Calculated properties

## α-cristobalite SiO2(101) with 4.9 single silanols per nm², Zr atom (in C13H17O4Zr; bonded to O and 6 C, and to O of the surface) of the adsorbed product of the step O-Zr(MeCp)2(OMe)* + O3 → O-Zr(MeCp)(OMe)(MeCpO3)* (earlier: Zr(MeCp)2Me(OMe) binds at O-H and loses Me as CH4), coverage 0.61 per nm²
r²SCAN on r²SCAN+rVV10 geometries results
remark: the product may have lower forms
Zr Bader charge (ground state): 2.33 e
Zr Bader charge (core-hole state, incl. hole charge): 2.21 e
ΔN_Bader of the adsorbate (core-hole state minus ground state, overestimates charge transfer): 0.21

## Ta₂N [P-31m], substitutional Zr impurity at the Ta site
r²SCAN results
Zr Bader charge: 1.46 e
local magnetic moment on Zr: 0 μ_B
relaxation volume ΔV_rel: 3.2 Å3
minimum Zr-N distance: 2.20 Å